First-principles data

At the binary-encounter-Bethe (BEB) theory on Hartree-Fock orbitals with an ωB97M-V threshold level, gaseous B(vinyl) (name: vinylboron) (remark: not checked against measurements) shows an electron-impact total ionization cross section (TICS) at 10 eV of 0.299 Å², an electron-impact total ionization cross section (TICS) at 12 eV of 0.803 Å², an electron-impact total ionization cross section (TICS) at 15 eV of 1.68 Å², an electron-impact total ionization cross section (TICS) at 20 eV of 3.13 Å², an electron-impact total ionization cross section (TICS) at 30 eV of 5.20 Å² and an electron-impact total ionization cross section (TICS) at 50 eV of 6.78 Å². According to binary-encounter-Bethe (BEB) theory on Hartree-Fock orbitals with an ωB97M-V threshold, gaseous SiMeF2 (name: difluoro(methyl)silicon) (remark: not checked against measurements) has an electron-impact total ionization cross section (TICS) at 10 eV of 0.121 Å², an electron-impact total ionization cross section (TICS) at 12 eV of 0.321 Å², an electron-impact total ionization cross section (TICS) at 15 eV of 0.617 Å², an electron-impact total ionization cross section (TICS) at 20 eV of 1.71 Å², an electron-impact total ionization cross section (TICS) at 30 eV of 4.03 Å² and an electron-impact total ionization cross section (TICS) at 50 eV of 6.25 Å². According to binary-encounter-Bethe (BEB) theory on Hartree-Fock orbitals with an ωB97M-V threshold, gaseous TiCl(OH)2 (name: chlorodihydroxotitanium) (remark: not checked against measurements; Hartree-Fock's electronic state may differ from DFT's) has an electron-impact total ionization cross section (TICS) at 10 eV of 0.101 Å², an electron-impact total ionization cross section (TICS) at 12 eV of 0.227 Å², an electron-impact total ionization cross section (TICS) at 15 eV of 1.18 Å², an electron-impact total ionization cross section (TICS) at 20 eV of 3.33 Å², an electron-impact total ionization cross section (TICS) at 30 eV of 6.38 Å² and an electron-impact total ionization cross section (TICS) at 50 eV of 9.03 Å². At the binary-encounter-Bethe (BEB) theory on Hartree-Fock orbitals with an ωB97M-V threshold level, gaseous MoO2(NH2)2 (name: diamidodioxomolybdenum) (remark: not checked against measurements; Hartree-Fock's electronic state may differ from DFT's) shows an electron-impact total ionization cross section (TICS) at 10 eV of 0.0176 Å², an electron-impact total ionization cross section (TICS) at 12 eV of 0.246 Å², an electron-impact total ionization cross section (TICS) at 15 eV of 0.960 Å², an electron-impact total ionization cross section (TICS) at 20 eV of 3.04 Å², an electron-impact total ionization cross section (TICS) at 30 eV of 6.55 Å² and an electron-impact total ionization cross section (TICS) at 50 eV of 9.86 Å². At the binary-encounter-Bethe (BEB) theory on Hartree-Fock orbitals with an ωB97M-V threshold level, gaseous [CuBr]2 (name: copper monobromide dimer) (remark: not checked against measurements; Hartree-Fock's electronic state may differ from DFT's) shows an electron-impact total ionization cross section (TICS) at 10 eV of 0.0753 Å², an electron-impact total ionization cross section (TICS) at 12 eV of 0.670 Å², an electron-impact total ionization cross section (TICS) at 15 eV of 2.28 Å², an electron-impact total ionization cross section (TICS) at 20 eV of 5.02 Å², an electron-impact total ionization cross section (TICS) at 30 eV of 8.54 Å² and an electron-impact total ionization cross section (TICS) at 50 eV of 11.7 Å². At the binary-encounter-Bethe (BEB) theory on Hartree-Fock orbitals with an ωB97M-V threshold level, gaseous SiPh(OMe)3 (name: trimethoxy(phenyl)silane) (remark: not checked against measurements) shows an electron-impact total ionization cross section (TICS) at 10 eV of 0.310 Å², an electron-impact total ionization cross section (TICS) at 12 eV of 1.05 Å², an electron-impact total ionization cross section (TICS) at 15 eV of 3.13 Å², an electron-impact total ionization cross section (TICS) at 20 eV of 8.18 Å², an electron-impact total ionization cross section (TICS) at 30 eV of 16.8 Å² and an electron-impact total ionization cross section (TICS) at 50 eV of 24.7 Å². According to binary-encounter-Bethe (BEB) theory on Hartree-Fock orbitals with an ωB97M-V threshold, gaseous GaMe2(nBu) (name: butyldimethylgallium) (remark: not checked against measurements) has an electron-impact total ionization cross section (TICS) at 10 eV of 0.173 Å², an electron-impact total ionization cross section (TICS) at 12 eV of 0.720 Å², an electron-impact total ionization cross section (TICS) at 15 eV of 2.29 Å², an electron-impact total ionization cross section (TICS) at 20 eV of 6.76 Å², an electron-impact total ionization cross section (TICS) at 30 eV of 13.2 Å² and an electron-impact total ionization cross section (TICS) at 50 eV of 18.6 Å². According to binary-encounter-Bethe (BEB) theory on Hartree-Fock orbitals with an ωB97M-V threshold, gaseous TaO (name: tantalum monoxide) (remark: not checked against measurements; Hartree-Fock's electronic state may differ from DFT's) has an electron-impact total ionization cross section (TICS) at 10 eV of 0.592 Å², an electron-impact total ionization cross section (TICS) at 12 eV of 1.30 Å², an electron-impact total ionization cross section (TICS) at 15 eV of 2.30 Å², an electron-impact total ionization cross section (TICS) at 20 eV of 3.85 Å², an electron-impact total ionization cross section (TICS) at 30 eV of 5.50 Å² and an electron-impact total ionization cross section (TICS) at 50 eV of 6.48 Å². According to binary-encounter-Bethe (BEB) theory on Hartree-Fock orbitals with an ωB97M-V threshold, gaseous LiH (name: lithium hydride) (remark: not checked against measurements) has an electron-impact total ionization cross section (TICS) at 10 eV of 0.668 Å², an electron-impact total ionization cross section (TICS) at 12 eV of 1.35 Å², an electron-impact total ionization cross section (TICS) at 15 eV of 2.11 Å², an electron-impact total ionization cross section (TICS) at 20 eV of 2.86 Å², an electron-impact total ionization cross section (TICS) at 30 eV of 3.40 Å² and an electron-impact total ionization cross section (TICS) at 50 eV of 3.36 Å². According to binary-encounter-Bethe (BEB) theory on Hartree-Fock orbitals with an ωB97M-V threshold, gaseous SbBr3 (name: antimony tribromide) (remark: not checked against measurements) has an electron-impact total ionization cross section (TICS) at 10 eV of 0.0102 Å², an electron-impact total ionization cross section (TICS) at 12 eV of 0.624 Å², an electron-impact total ionization cross section (TICS) at 15 eV of 3.26 Å², an electron-impact total ionization cross section (TICS) at 20 eV of 7.46 Å², an electron-impact total ionization cross section (TICS) at 30 eV of 12.3 Å² and an electron-impact total ionization cross section (TICS) at 50 eV of 15.5 Å². At the binary-encounter-Bethe (BEB) theory on Hartree-Fock orbitals with an ωB97M-V threshold level, gaseous MoCl2(CO) (name: carbonyldichloromolybdenum) (remark: not checked against measurements; Hartree-Fock's electronic state may differ from DFT's; a ground state's spin is unsure) shows an electron-impact total ionization cross section (TICS) at 10 eV of 0.0971 Å², an electron-impact total ionization cross section (TICS) at 12 eV of 0.368 Å², an electron-impact total ionization cross section (TICS) at 15 eV of 2.02 Å², an electron-impact total ionization cross section (TICS) at 20 eV of 4.99 Å², an electron-impact total ionization cross section (TICS) at 30 eV of 9.11 Å² and an electron-impact total ionization cross section (TICS) at 50 eV of 12.5 Å². At the binary-encounter-Bethe (BEB) theory on Hartree-Fock orbitals with an ωB97M-V threshold level, gaseous Co(SiCl3)(CO) (name: carbonyl(trichlorosilyl)cobalt) (remark: not checked against measurements; its ionization threshold is unsure; Hartree-Fock's electronic state may differ from DFT's) shows an electron-impact total ionization cross section (TICS) at 10 eV of 0.140 Å², an electron-impact total ionization cross section (TICS) at 12 eV of 0.617 Å², an electron-impact total ionization cross section (TICS) at 15 eV of 2.62 Å², an electron-impact total ionization cross section (TICS) at 20 eV of 6.41 Å², an electron-impact total ionization cross section (TICS) at 30 eV of 11.8 Å² and an electron-impact total ionization cross section (TICS) at 50 eV of 16.3 Å².